DFT results

1. silanol-terminated alpha-cristobalite SiO₂ (101) surface, 4.9 OH nm⁻², all single silanols, etch step (*O)3Si(OH) + HBr(g) → (*O)3SiBr + H2O(g) (HBr replacing OH), simulation cell with a 1.63 nm² cross-section parallel to the surface: transition-state theory on ωB97M-V//r2SCAN+rVV10 (remark: r2SCAN+rVV10 missed its lab check on barriers) log10 of the gas-surface reaction rate per open site in s⁻¹ at 1 Torr and 25 °C, gas phase as the initial state -11.6, log10 of the gas-surface reaction rate per open site in s⁻¹ at 1 Torr and 250 °C, gas phase as the initial state -5.6, log10 of the gas-surface reaction rate per open site in s⁻¹ at 1 Torr and 600 °C, gas phase as the initial state -2.3, log10 of the first-order rate constant in s⁻¹ for reaction of the adsorbed reactant at 25 °C -5.3, log10 of the first-order rate constant in s⁻¹ for reaction of the adsorbed reactant at 250 °C 2.4
2. clean AlAs(110) surface, reaction PH3(g) → PH2* + H* (dissociative adsorption; PH2 goes to the Al atom and H to the As atom) at two bonded surface atoms (bare Al and bare As), cell cross-section 1.36 nm² parallel to the surface: transition-state theory on RPBE//r2SCAN+rVV10 (remark: r2SCAN+rVV10 missed its lab check on barriers) common logarithm of the barrier-crossing frequency per free site, in s⁻¹, from the gas at 1 Torr and 400 °C -4.2, common logarithm of the barrier-crossing frequency per free site, in s⁻¹, from the gas at 1 Torr and 550 °C -3.0, common logarithm of the barrier-crossing frequency per free site, in s⁻¹, from the gas at 1 Torr and 700 °C -2.0, log₁₀ of the first-order rate constant for reaction from the adsorbed state, in s⁻¹, at 400 °C 3.3, log₁₀ of the first-order rate constant for reaction from the adsorbed state, in s⁻¹, at 550 °C 5.0, log₁₀ of the first-order rate constant for reaction from the adsorbed state, in s⁻¹, at 700 °C 6.1
3. F/Si(110) at a coverage of one F on every top-layer Si atom, etch step (*Si)(*SiF)2SiF + HF(g) → (*SiF)2SiF2 + *SiH (HF breaking the Si-Si back bond), computational cell spanning 1.25 nm² in the surface plane: transition-state theory on HSE06-D3(BJ)//r2SCAN+rVV10 with a CCSD(T) cluster correction (remark: r2SCAN+rVV10 missed its lab check on barriers) log10 of the elementary-step rate per free surface site in s⁻¹ from the gas at p = 1 Torr and T = 25 °C -25.0, log10 of the elementary-step rate per free surface site in s⁻¹ from the gas at p = 1 Torr and T = 250 °C -12.9, log10 of the elementary-step rate per free surface site in s⁻¹ from the gas at p = 1 Torr and T = 600 °C -6.4, base-10 logarithm of the first-order rate constant in s⁻¹ for reaction of the adsorbed reactant at 25 °C -18.2
4. Si₀.₅Ge₀.₅(100)(2×1) with one H per dimer atom, etch step (*Ge)2(*GeH)SiH + H2O(g) → (*Ge)2SiH(OH) + *GeH2 (H2O breaking the Si-Ge dimer bond), Si site with initial d(Si–H) = 1.49 Å and d(Si–Ge) = 2.38, 2.39, 2.44 Å, 1.22 nm² supercell: transition-state theory on ωB97M-V//r2SCAN+rVV10 (remark: r2SCAN+rVV10 missed its lab check on barriers; one random arrangement of the alloy) log10 of the gas-surface reaction rate per open site in s⁻¹ at 1 Torr and 25 °C, gas phase as the initial state -15.9, log10 of the gas-surface reaction rate per open site in s⁻¹ at 1 Torr and 250 °C, gas phase as the initial state -7.9, log10 of the gas-surface reaction rate per open site in s⁻¹ at 1 Torr and 600 °C, gas phase as the initial state -3.5, log10 of the first-order rate constant in s⁻¹ for reaction of the adsorbed reactant at 25 °C -9.3, log10 of the first-order rate constant in s⁻¹ for reaction of the adsorbed reactant at 250 °C -0.5
5. a-InGaZnO₄ surface, OH coverage 6.9 nm⁻², reaction O-Si(OEt)3* + H2O → O-Si(OH)(OEt)2* + EtOH (co-reactant's ligand exchange; following O-H* + Si(OEt)4 → O-Si(OEt)3* + EtOH; the grafted Si is bonded to one O of the surface), cell cross-section 1.16 nm² parallel to the surface: transition-state theory on r2SCAN+rVV10 (remark: this method missed its lab check on barriers; one patch of a glass that a learned potential made; the barrier may be largely the molecule's release from another site) common logarithm of the barrier-crossing frequency per free site, in s⁻¹, from the gas at 1 Torr and 200 °C -2.9, common logarithm of the barrier-crossing frequency per free site, in s⁻¹, from the gas at 1 Torr and 300 °C -2.3, common logarithm of the barrier-crossing frequency per free site, in s⁻¹, from the gas at 1 Torr and 400 °C -1.8, log₁₀ of the first-order rate constant for reaction from the adsorbed state, in s⁻¹, at 100 °C -5.4, log₁₀ of the first-order rate constant for reaction from the adsorbed state, in s⁻¹, at 200 °C -1.7, log₁₀ of the first-order rate constant for reaction from the adsorbed state, in s⁻¹, at 300 °C 0.7
6. (110) face of germanium capped with hydrogen atoms, reaction SiH2Cl2(g) + H* → SiHCl2* + H2(g) (exchange with a surface group; the two bonds swap partners) at a surface Ge atom, cell cross-section 1.36 nm² parallel to the surface: transition-state theory on rev-vdW-DF2//r2SCAN+rVV10 (remark: not checked against measurements) common logarithm of the barrier-crossing frequency per free site, in s⁻¹, from the gas at 1 Torr and 300 °C -14.6, common logarithm of the barrier-crossing frequency per free site, in s⁻¹, from the gas at 1 Torr and 400 °C -12.2, common logarithm of the barrier-crossing frequency per free site, in s⁻¹, from the gas at 1 Torr and 500 °C -10.3, log₁₀ of the first-order rate constant for reaction from the adsorbed state, in s⁻¹, at 300 °C -5.5, log₁₀ of the first-order rate constant for reaction from the adsorbed state, in s⁻¹, at 400 °C -2.8, log₁₀ of the first-order rate constant for reaction from the adsorbed state, in s⁻¹, at 500 °C -0.9
7. clean GaN(0001) with a 2×2 Ga-adatom reconstruction, reaction H2(g) → H* + H* (dissociative adsorption; H goes to the Ga adatom and H to the Ga rest atom) at an adatom and the nearest rest atom (bare Ga and bare Ga), cell cross-section 1.05 nm² parallel to the surface: transition-state theory on HSE06-D3(BJ)//r2SCAN+rVV10 (remark: r2SCAN+rVV10 missed its lab check on barriers) common logarithm of the barrier-crossing frequency per free site, in s⁻¹, from the gas at 1 Torr and 700 °C 3.0, common logarithm of the barrier-crossing frequency per free site, in s⁻¹, from the gas at 1 Torr and 900 °C 3.2, common logarithm of the barrier-crossing frequency per free site, in s⁻¹, from the gas at 1 Torr and 1100 °C 3.3
8. H-capped 4H-SiC(000-1), reaction SiH3(g) + H* → SiH4(g) (abstraction by a radical) at a surface C atom, calculated in a cell of 0.98 square nanometers: transition-state theory on rev-vdW-DF2//r2SCAN+rVV10 (remark: r2SCAN+rVV10 missed its lab check on barriers) common logarithm of the reaction rate in s⁻¹ per open site under 1 Torr of reactant gas at 1100 °C 3.7, common logarithm of the reaction rate in s⁻¹ per open site under 1 Torr of reactant gas at 1350 °C 4.0, common logarithm of the reaction rate in s⁻¹ per open site under 1 Torr of reactant gas at 1600 °C 4.2
9. amorphous Si₃N₄ slab bearing 4.3 NH₂ and 4.3 NH per square nanometer of surface, etch step (*N)3SiF + HF(g) → (*N)2SiF2 + *NH (HF breaking the Si-N back bond), site: Si, initial bonds: F 1.60 Å, N 1.73 Å, N 1.76 Å, N 1.78 Å, bond broken: 1.78 Å, cell area: 1.16 nm²: transition-state theory on rev-vdW-DF2//r2SCAN+rVV10 (remark: r2SCAN+rVV10 missed its lab check on barriers; its edge-sharing tetrahedra may be unusually reactive; one patch of a glass that a learned potential made; one site of one small amorphous model; the surface is metastable, as it has a lower form) log10 of the elementary-step rate per free surface site in s⁻¹ from the gas at p = 1 Torr and T = 250 °C -1.4, log10 of the elementary-step rate per free surface site in s⁻¹ from the gas at p = 1 Torr and T = 600 °C 0.2, base-10 logarithm of the first-order rate constant in s⁻¹ for reaction of the adsorbed reactant at 25 °C -6.3, base-10 logarithm of the first-order rate constant in s⁻¹ for reaction of the adsorbed reactant at 250 °C 1.7, base-10 logarithm of the first-order rate constant in s⁻¹ for reaction of the adsorbed reactant at 600 °C 5.9
10. F-terminated β-Ga₂O₃(010) (11.6 F/nm²), ligand transfer F* + SiCl4 → Cl* + SiFCl3, which hands Cl to a top Ga atom (originally bonded to 3 F and 2 O), simulation cell with a 1.37 nm² cross-section parallel to the surface: transition-state theory on rev-vdW-DF2//r2SCAN+rVV10 (remark: r2SCAN+rVV10 missed its lab check on barriers; the surface is metastable, as it has a lower form) log10 of the gas-surface reaction rate per open site in s⁻¹ at 1 Torr and 150 °C, gas phase as the initial state 1.2, log10 of the gas-surface reaction rate per open site in s⁻¹ at 1 Torr and 250 °C, gas phase as the initial state 1.1, log10 of the gas-surface reaction rate per open site in s⁻¹ at 1 Torr and 350 °C, gas phase as the initial state 1.0, log10 of the first-order rate constant in s⁻¹ for reaction of the adsorbed reactant at 150 °C 8.4, log10 of the first-order rate constant in s⁻¹ for reaction of the adsorbed reactant at 250 °C 9.2, log10 of the first-order rate constant in s⁻¹ for reaction of the adsorbed reactant at 350 °C 9.8
11. clean Si0.25Ge0.75(001)-2×1, strained to the lattice of Si (−3.0%), reaction AsH3(g) → AsH2* + H* (dissociative adsorption) at the two atoms of one dimer (bare Si and bare Si), 2.36 nm² cell: transition-state theory on RPBE//r2SCAN+rVV10 (remark: r2SCAN+rVV10 missed its lab check on barriers; one random arrangement of the alloy) common logarithm of the barrier-crossing frequency per free site, in s⁻¹, from the gas at 1 Torr and 300 °C -0.2, common logarithm of the barrier-crossing frequency per free site, in s⁻¹, from the gas at 1 Torr and 400 °C 0.2, common logarithm of the barrier-crossing frequency per free site, in s⁻¹, from the gas at 1 Torr and 500 °C 0.5, log₁₀ of the first-order rate constant for reaction from the adsorbed state, in s⁻¹, at 300 °C 8.4, log₁₀ of the first-order rate constant for reaction from the adsorbed state, in s⁻¹, at 400 °C 9.0, log₁₀ of the first-order rate constant for reaction from the adsorbed state, in s⁻¹, at 500 °C 9.5
12. GaAs(110), with one OH on each top Ga and one H on each top As, etch step *AsH + HF(g) → F (on 1 Ga) + *AsH-H (HF splitting its H-F bond), simulation cell with a 1.35 nm² cross-section parallel to the surface: transition-state theory on ωB97M-V//r2SCAN+rVV10 (remark: not checked against measurements; a higher saddle may lie on the way; the surface is metastable, as it has a lower form) log10 of the gas-surface reaction rate per open site in s⁻¹ at 1 Torr and 250 °C, gas phase as the initial state -6.6, log10 of the gas-surface reaction rate per open site in s⁻¹ at 1 Torr and 600 °C, gas phase as the initial state -3.1, log10 of the first-order rate constant in s⁻¹ for reaction of the adsorbed reactant at 25 °C -15.8, log10 of the first-order rate constant in s⁻¹ for reaction of the adsorbed reactant at 250 °C -3.8, log10 of the first-order rate constant in s⁻¹ for reaction of the adsorbed reactant at 600 °C 2.6
13. amorphous Al2O3 with 7.2 F per nm², ligand transfer F* + TiCl4 → Cl* + TiFCl3, which hands Cl to a top Al atom (originally bonded to 2 O and 2 F), 1.11 nm² cell: transition-state theory on ωB97M-V//r2SCAN+rVV10 (remark: r2SCAN+rVV10 missed its lab check on barriers; a higher saddle may lie on the way; a lower path may exist; much of the barrier may be the way back from a partly reacted state; one patch of a glass that a learned potential made; the products lie above the transition state; the surface is metastable, as it has a lower form) log10 of the gas-surface reaction rate per open site in s⁻¹ at 1 Torr and 150 °C, gas phase as the initial state 1.8, log10 of the gas-surface reaction rate per open site in s⁻¹ at 1 Torr and 250 °C, gas phase as the initial state 1.5, log10 of the gas-surface reaction rate per open site in s⁻¹ at 1 Torr and 350 °C, gas phase as the initial state 1.3, log10 of the first-order rate constant in s⁻¹ for reaction of the adsorbed reactant at 150 °C 3.8, log10 of the first-order rate constant in s⁻¹ for reaction of the adsorbed reactant at 250 °C 5.7, log10 of the first-order rate constant in s⁻¹ for reaction of the adsorbed reactant at 350 °C 6.9
14. clean rutile SnO₂(110) surface, ligand transfer O* + SO2Cl2 → O-SO2Cl* + Cl*, which hands Cl to a top Sn atom (originally bonded to 5 O), simulation cell with a 1.29 nm² cross-section parallel to the surface: transition-state theory on RPBE//r2SCAN+rVV10 (remark: not checked against measurements; a higher saddle may lie on the way; sensitive to the slab's thickness; the barrier may be largely the molecule's release from another site) log10 of the gas-surface reaction rate per open site in s⁻¹ at 1 Torr and 150 °C, gas phase as the initial state -12.7, log10 of the gas-surface reaction rate per open site in s⁻¹ at 1 Torr and 250 °C, gas phase as the initial state -10.2, log10 of the gas-surface reaction rate per open site in s⁻¹ at 1 Torr and 350 °C, gas phase as the initial state -8.4
15. clean Ge(001) 2×1, reaction GeH4(g) → GeH3* + H* (dissociative adsorption; GeH3 goes to the P atom and H to the Ge atom) at the two atoms of one dimer (bare Ge and bare P), cell cross-section 2.56 nm² parallel to the surface: transition-state theory on RPBE//r2SCAN+rVV10 (remark: r2SCAN+rVV10 missed its lab check on barriers) common logarithm of the barrier-crossing frequency per free site, in s⁻¹, from the gas at 1 Torr and 300 °C -3.0, common logarithm of the barrier-crossing frequency per free site, in s⁻¹, from the gas at 1 Torr and 400 °C -2.2, common logarithm of the barrier-crossing frequency per free site, in s⁻¹, from the gas at 1 Torr and 500 °C -1.5
16. Si₂N₂O (amorphous, surface groups per nm²: 1.7 NH₂, 3.4 OH, 3.4 NH), etch step (*NH)(*O)SiF2 + HF(g) → (*O)SiF3···*NH2 (HF adding across the Si-N back bond; once the site has reacted with 1 HF), Si–F = 1.58/1.60 Å, Si–O = 1.62 Å and Si–N = 1.68 Å at the reacting Si before the step, 1.18 nm² supercell: transition-state theory on RPBE//r2SCAN+rVV10 (remark: r2SCAN+rVV10 missed its lab check on barriers; a higher saddle may lie on the way; its edge-sharing tetrahedra may be unusually reactive; one patch of a glass that a learned potential made; one site of one small amorphous model; the surface is metastable, as it has a lower form) log10 of the elementary-step rate per free surface site in s⁻¹ from the gas at p = 1 Torr and T = 250 °C -6.2, log10 of the elementary-step rate per free surface site in s⁻¹ from the gas at p = 1 Torr and T = 600 °C -2.9, base-10 logarithm of the first-order rate constant in s⁻¹ for reaction of the adsorbed reactant at 25 °C -9.3, base-10 logarithm of the first-order rate constant in s⁻¹ for reaction of the adsorbed reactant at 250 °C -0.3, base-10 logarithm of the first-order rate constant in s⁻¹ for reaction of the adsorbed reactant at 600 °C 4.5
17. (100) surface of β-ZrF₄, ligand transfer F* + CCl4 → Cl* + CFCl3, which hands Cl to a top Zr atom (originally bonded to 6 F), simulation cell with a 1.54 nm² cross-section parallel to the surface: transition-state theory on HSE06-D3(BJ)//r2SCAN+rVV10 (remark: r2SCAN+rVV10 missed its lab check on barriers) log10 of the gas-surface reaction rate per open site in s⁻¹ at 1 Torr and 150 °C, gas phase as the initial state -1.6, log10 of the gas-surface reaction rate per open site in s⁻¹ at 1 Torr and 250 °C, gas phase as the initial state -1.0, log10 of the gas-surface reaction rate per open site in s⁻¹ at 1 Torr and 350 °C, gas phase as the initial state -0.6, log10 of the first-order rate constant in s⁻¹ for reaction of the adsorbed reactant at 150 °C 4.8, log10 of the first-order rate constant in s⁻¹ for reaction of the adsorbed reactant at 250 °C 6.3, log10 of the first-order rate constant in s⁻¹ for reaction of the adsorbed reactant at 350 °C 7.3
18. bare WC(0001), ending in W, etch step SF6(g) → 3 F (each on 1 W) + SF3 (near the surface, with no covalent bond to it), where the SF3 is held as a cation (SF6 breaking its S-F bond), simulation cell with a 0.88 nm² cross-section parallel to the surface: transition-state theory on RPBE//r2SCAN+rVV10 (remark: not checked against measurements) log10 of the gas-surface reaction rate per open site in s⁻¹ at 1 Torr and 25 °C, gas phase as the initial state -6.2, log10 of the gas-surface reaction rate per open site in s⁻¹ at 1 Torr and 250 °C, gas phase as the initial state -2.2, log10 of the gas-surface reaction rate per open site in s⁻¹ at 1 Torr and 600 °C, gas phase as the initial state 0.2
19. clean α-MoO₃(010), ligand transfer O* + SOCl2 → O-SOCl* + Cl*, which hands Cl to a top Mo atom (originally bonded to 6 O), simulation cell with a 1.29 nm² cross-section parallel to the surface: transition-state theory on rev-vdW-DF2//r2SCAN+rVV10 (remark: not checked against measurements; a lower path may exist; the slab may be too thin) log10 of the gas-surface reaction rate per open site in s⁻¹ at 1 Torr and 150 °C, gas phase as the initial state -19.0, log10 of the gas-surface reaction rate per open site in s⁻¹ at 1 Torr and 250 °C, gas phase as the initial state -15.3, log10 of the gas-surface reaction rate per open site in s⁻¹ at 1 Torr and 350 °C, gas phase as the initial state -12.7, log10 of the first-order rate constant in s⁻¹ for reaction of the adsorbed reactant at 150 °C -9.5, log10 of the first-order rate constant in s⁻¹ for reaction of the adsorbed reactant at 250 °C -5.5, log10 of the first-order rate constant in s⁻¹ for reaction of the adsorbed reactant at 350 °C -2.8
20. clean Ge(001) 2×1, reaction SiH2Cl2(g) → SiHCl2* + H* (dissociative adsorption; SiHCl2 goes to the Sn atom and H to the Ge atom) at neighbouring atoms of two dimers in one row (bare Ge and bare Sn), cell cross-section 2.56 nm² parallel to the surface: transition-state theory on RPBE//r2SCAN+rVV10 (remark: r2SCAN+rVV10 missed its lab check on barriers) common logarithm of the barrier-crossing frequency per free site, in s⁻¹, from the gas at 1 Torr and 300 °C -6.5, common logarithm of the barrier-crossing frequency per free site, in s⁻¹, from the gas at 1 Torr and 400 °C -5.4, common logarithm of the barrier-crossing frequency per free site, in s⁻¹, from the gas at 1 Torr and 500 °C -4.5
21. α-AlF₃(01-12) with a single AlF₃ ad-unit, ligand transfer F* + BBr3 → Br* + BFBr2, which hands Br to the added Al atom (originally bonded to 5 F), simulation cell with a 1.92 nm² cross-section parallel to the surface: transition-state theory on HSE06-D3(BJ)//r2SCAN+rVV10 (remark: r2SCAN+rVV10 missed its lab check on barriers; the barrier may be largely the molecule's release from another site) log10 of the gas-surface reaction rate per open site in s⁻¹ at 1 Torr and 150 °C, gas phase as the initial state -2.1, log10 of the gas-surface reaction rate per open site in s⁻¹ at 1 Torr and 250 °C, gas phase as the initial state -1.7, log10 of the gas-surface reaction rate per open site in s⁻¹ at 1 Torr and 350 °C, gas phase as the initial state -1.3, log10 of the first-order rate constant in s⁻¹ for reaction of the adsorbed reactant at 150 °C 1.6, log10 of the first-order rate constant in s⁻¹ for reaction of the adsorbed reactant at 250 °C 3.6, log10 of the first-order rate constant in s⁻¹ for reaction of the adsorbed reactant at 350 °C 4.9
22. clean Si(001)-2×1, with one As atom just under the site, reaction SiH4(g) → SiH3* + H* (dissociative adsorption) at the two atoms of one dimer (bare Si and bare Si), 2.36 nm² cell: transition-state theory on r2SCAN+rVV10 (remark: this method missed its lab check on barriers) common logarithm of the barrier-crossing frequency per free site, in s⁻¹, from the gas at 1 Torr and 400 °C 2.7, common logarithm of the barrier-crossing frequency per free site, in s⁻¹, from the gas at 1 Torr and 600 °C 2.8, common logarithm of the barrier-crossing frequency per free site, in s⁻¹, from the gas at 1 Torr and 800 °C 2.9, common logarithm of the barrier-crossing frequency per free site, in s⁻¹, from the gas at 1 Torr and 1000 °C 3.0, log₁₀ of the first-order rate constant for reaction from the adsorbed state, in s⁻¹, at 400 °C 9.9, log₁₀ of the first-order rate constant for reaction from the adsorbed state, in s⁻¹, at 600 °C 10.5
23. otherwise H-covered diamond(111), reaction C2H2(g) → C2H2* (addition to dangling bonds; one C atom bonds to the bare site) at a bare C atom, a neighbouring C bears H, 0.88 nm² cell: transition-state theory on ωB97M-V//r2SCAN+rVV10 (remark: r2SCAN+rVV10 missed its lab check on barriers) common logarithm of the barrier-crossing frequency per free site, in s⁻¹, from the gas at 1 Torr and 700 °C 2.3, common logarithm of the barrier-crossing frequency per free site, in s⁻¹, from the gas at 1 Torr and 900 °C 2.5, common logarithm of the barrier-crossing frequency per free site, in s⁻¹, from the gas at 1 Torr and 1100 °C 2.7
24. clean (-111) facet of m-HfO₂, etch step NF3(g) → F (on 1 Hf) + NF2 (on 1 Hf) (NF3 breaking its N-F bond), simulation cell with a 1.31 nm² cross-section parallel to the surface: transition-state theory on rev-vdW-DF2//r2SCAN+rVV10 (remark: not checked against measurements) log10 of the gas-surface reaction rate per open site in s⁻¹ at 1 Torr and 25 °C, gas phase as the initial state 3.8, log10 of the gas-surface reaction rate per open site in s⁻¹ at 1 Torr and 250 °C, gas phase as the initial state 3.2, log10 of the gas-surface reaction rate per open site in s⁻¹ at 1 Torr and 600 °C, gas phase as the initial state 3.1, log10 of the first-order rate constant in s⁻¹ for reaction of the adsorbed reactant at 25 °C 10.2, log10 of the first-order rate constant in s⁻¹ for reaction of the adsorbed reactant at 250 °C 11.5, log10 of the first-order rate constant in s⁻¹ for reaction of the adsorbed reactant at 600 °C 12.2